Computed values

* loss of one N(CH3)2 ligand from Al(N(CH3)2)3Cl* to form Al(N(CH3)2)2Cl* + N(CH3)2* on the aluminum/ruthenium-terminated RuAl(110) facet: harmonic transition-state theory on rev-vdW-DF2 (remark: this method missed its lab check on barriers) log10 of the forward rate constant in s⁻¹ (200 °C) 9.0, log10 of the forward rate constant in s⁻¹ (300 °C) 9.6, log10 of the forward rate constant in s⁻¹ (400 °C) 10.1, log10 of the backward rate constant in s⁻¹ (300 °C, per site at unit coverages) 4.8
* CH3CH(CH3)OH* → CH3CH(CH2)OH* + H* on Rh(111) precovered with 1.3 hfac nm⁻², 1.57 nm² cell, hfac: hexafluoroacetylacetonate: harmonic transition-state theory on rev-vdW-DF2 (remark: this method missed its lab check on clean surfaces' barriers; may be too fast, as any rise to the separated fragments isn't counted) log10 of the forward rate constant in s⁻¹ (200 °C) 7.9, log10 of the forward rate constant in s⁻¹ (300 °C) 8.7, log10 of the forward rate constant in s⁻¹ (400 °C) 9.4
* dissociation of adsorbed SiH3I into adsorbed SiH3 and I on Ni/Si-terminated NiSi(010) (b < a < c setting): harmonic transition-state theory on r²SCAN+rVV10//rev-vdW-DF2 (remark: the same calculation in rev-vdW-DF2 missed its lab check on barriers; it probably has a faster way to split) log10 of the forward rate constant in s⁻¹ (200 °C) 12.8, log10 of the forward rate constant in s⁻¹ (300 °C) 12.7, log10 of the forward rate constant in s⁻¹ (400 °C) 12.7, log10 of the reaction probability per collision from the gas (300 °C) 0.0
* c-[C(CH2CH3)(O)CHCHCHCH]* + O* → c-[C(CH2CH3)(O)CHCCHCH]* + OH* on Ir(100): harmonic transition-state theory on RPBE//rev-vdW-DF2 (remark: the barrier may be too low, as DFT didn't follow the whole path) log10 of the forward rate constant in s⁻¹ (200 °C, per site at unit coverages) 0.9, log10 of the forward rate constant in s⁻¹ (300 °C, per site at unit coverages) 3.0, log10 of the forward rate constant in s⁻¹ (400 °C, per site at unit coverages) 4.5, log10 of the backward rate constant in s⁻¹ (300 °C, per site at unit coverages) 5.4